With r²SCAN, we obtain for Ba3Au4Al4 (Cmcm) a plasma frequency ω$_{p}$ of 2.25 eV, a Fermi-surface rms average of v$_{F}$ of 3.34 ×10⁵ m/s, a λ × ρ$_{0}$ of 34.9 ×10⁻¹⁶ Ω m², a minimum plasma frequency of 2.17 eV, a plasma frequency along the direction where it is highest of 2.36 eV and a best-axis ρλ of 31.5 ×10⁻¹⁶ Ω m².

Calculations on TaNbCTe$_{2}$ (P3m1) with r2SCAN+rVV10 yield a plasma frequency ω$_{p}$ of 2.38 eV, a Fermi-surface rms average of v$_{F}$ of 4.95 ×10⁵ m/s, a λ × ρ$_{0}$ of 45.3 ×10⁻¹⁶ Ω m², a minimum plasma frequency of 0.97 eV, a plasma frequency along the direction where it is highest of 2.84 eV and a best-axis ρλ of 32.6 ×10⁻¹⁶ Ω m².

With r²SCAN, we obtain for CsCl-type ScRu a plasma frequency ω$_{p}$ of 7.64 eV, a Fermi-surface rms average of v$_{F}$ of 7.01 ×10⁵ m/s and a λ × ρ$_{0}$ of 6.48 ×10⁻¹⁶ Ω m².

Calculations on Ti4ZnBi2 (I4/mcm) with r²SCAN yield a plasma frequency ω$_{p}$ of 2.04 eV, a Fermi-surface rms average of v$_{F}$ of 2.21 ×10⁵ m/s, a λ × ρ$_{0}$ of 30.0 ×10⁻¹⁶ Ω m², a minimum plasma frequency of 1.60 eV, a plasma frequency along the direction where it is highest of 2.72 eV and a best-axis ρλ of 21.3 ×10⁻¹⁶ Ω m².

Calculations on CuMgZn$_{2}$S$_{4}$ (I$\bar{4}$2m) with r²SCAN yield a plasma frequency ω$_{p}$ of 2.03 eV, a Fermi-surface rms average of v$_{F}$ of 2.13 ×10⁵ m/s, a λ × ρ$_{0}$ of 28.1 ×10⁻¹⁶ Ω m², a minimum plasma frequency of 1.92 eV, a plasma frequency along the direction where it is highest of 2.22 eV and a best-axis ρλ of 24.9 ×10⁻¹⁶ Ω m².

With r²SCAN, we obtain for Ti$_{2}$Ni$_{9}$In (P4/mmm) a plasma frequency ω$_{p}$ of 2.41 eV, a Fermi-surface rms average of v$_{F}$ of 2.43 ×10⁵ m/s, a λ × ρ$_{0}$ of 25.8 ×10⁻¹⁶ Ω m², a minimum plasma frequency of 2.24 eV, a plasma frequency along the direction where it is highest of 2.49 eV and a best-axis ρλ of 24.1 ×10⁻¹⁶ Ω m².

With r²SCAN, we obtain for Y$_{2}$Pd$_{6}$B (Fm$\bar{3}$m) a plasma frequency ω$_{p}$ of 2.34 eV, a Fermi-surface rms average of v$_{F}$ of 1.65 ×10⁵ m/s and a λ × ρ$_{0}$ of 17.3 ×10⁻¹⁶ Ω m².

With r²SCAN, we obtain for Zr$_{2}$Cu$_{3}$AuAl$_{2}$ (P3m1) a plasma frequency ω$_{p}$ of 3.39 eV, a Fermi-surface rms average of v$_{F}$ of 4.34 ×10⁵ m/s, a λ × ρ$_{0}$ of 19.9 ×10⁻¹⁶ Ω m², a minimum plasma frequency of 3.04 eV, a plasma frequency along the direction where it is highest of 3.55 eV and a best-axis ρλ of 18.9 ×10⁻¹⁶ Ω m².